Be2B2O5 (Cc), temperature: 300 by Boltzmann equation in PET-MAD, on a structure that the potential relaxed and DFT didn't → average lattice thermal conductivity at 300 K from the Boltzmann transport equation with a machine-learned potential 80.86 W m⁻¹ K⁻¹, lattice thermal conductivity along the most conductive direction at 300 K from the Boltzmann transport equation with a machine-learned potential 95.50 W m⁻¹ K⁻¹, lowest principal lattice thermal conductivity (LTC) at 300 K from a phonon BTE calculation with a machine learning potential (MLP) 70.94 W m⁻¹ K⁻¹, highest-to-lowest directional ratio of lattice thermal conductivity κl at 300 K obtained by solving the BTE with a machine learning potential (MLP) 1.35, direction-averaged LTC in the isotopically pure limit at 300 K (MLP-based phonon BTE) 82.34 W m⁻¹ K⁻¹, mean frequency-normalised phonon linewidth at 300 K from MLIP-based Boltzmann transport 0.27 %
Ba3Al6Si2O16 (C2), temperature: 300 by Boltzmann equation in PET-MAD, on a structure that the potential relaxed and DFT didn't → average lattice thermal conductivity at 300 K from the Boltzmann transport equation with a machine-learned potential 1.58 W m⁻¹ K⁻¹, lattice thermal conductivity along the most conductive direction at 300 K from the Boltzmann transport equation with a machine-learned potential 2.18 W m⁻¹ K⁻¹, lowest principal lattice thermal conductivity (LTC) at 300 K from a phonon BTE calculation with a machine learning potential (MLP) 1.21 W m⁻¹ K⁻¹, highest-to-lowest directional ratio of lattice thermal conductivity κl at 300 K obtained by solving the BTE with a machine learning potential (MLP) 1.80, direction-averaged LTC in the isotopically pure limit at 300 K (MLP-based phonon BTE) 1.58 W m⁻¹ K⁻¹, mean frequency-normalised phonon linewidth at 300 K from MLIP-based Boltzmann transport 4.39 %